First-principles data

Formula	Space group	System	Method	Remark	Result
Ba₃OS₂	P-3m1	+0.8% uniaxial deformation along [1-100]	mBEEF	-	elastic strain energy 0.143 meV/atom; uniaxial stress σ (positive in tension) 0.275 GPa
tetradymite-type Bi2Te2Se	R-3m	-3% uniaxial strain along [1-100]	r2SCAN+D3(BJ)	-	elastic strain energy 5.444 meV/atom; uniaxial stress σ (positive in tension) -1.735 GPa
In₂Ga₃P₄Sb	R3m	+1.6% (0001) biaxial strain	PET-MAD-S 1.6 (machine-learned potential)	-	elastic strain energy 5.046 meV/atom; average in-plane normal stress (+ tensile, − compressive) 2.077 GPa
NiSiO3	R-3	-0.75% uniaxial strain along [0001]	MACE-MPA-0 (machine-learned potential)	-	elastic strain energy 0.505 meV/atom; uniaxial stress σ (positive in tension) -2.363 GPa
ordered Si₀.₁Ge₀.₉	I-4m2	-0.8% uniaxial deformation along [110]	Tersoff (force field)	-	elastic strain energy 0.518 meV/atom; uniaxial stress σ (positive in tension) -0.924 GPa
ordered Mg₀.₅Cd₀.₅Te	R3m	-3% uniaxial deformation along [0001]	PBEsol	-	elastic strain energy 4.302 meV/atom; uniaxial stress σ (positive in tension) -1.305 GPa
CuHg₂GaSe₄	I-4	shear strain of +2.25% between the [110] and [001] directions	AM05	-	elastic strain energy 1.151 meV/atom; shearing stress 0.617 GPa
CaPd2Sn	R-3m	+4.5% uniaxial strain along [1-100], other dimensions held	PET-OMat-S (machine-learned potential)	-	elastic strain energy 18.00 meV/atom; uniaxial stress σ (positive in tension) 5.591 GPa
AuS	C2/m	-1.5% biaxial strain in the (100) plane	LDA	doubtful: it relaxed to a cell whose proportions differ from the given one's by over 8%	elastic strain energy 1.946 meV/atom; average in-plane normal stress (+ tensile, − compressive) -1.149 GPa
CsLiSnBr4Cl2	C2	-1% biaxial strain in the (001) plane	SG4	-	elastic strain energy 0.547 meV/atom; average in-plane normal stress (+ tensile, − compressive) -0.210 GPa
3R-LaCuO₂	-	+2.4% (0001) biaxial strain	PET-OMAD-S (machine-learned potential)	-	elastic strain energy 9.685 meV/atom; average in-plane normal stress (+ tensile, − compressive) 2.301 GPa
Ag₂VPO₆	C2/m	-2% (010) biaxial strain	MACE-MPA-0 (machine-learned potential)	-	elastic strain energy 3.086 meV/atom; average in-plane normal stress (+ tensile, − compressive) -1.931 GPa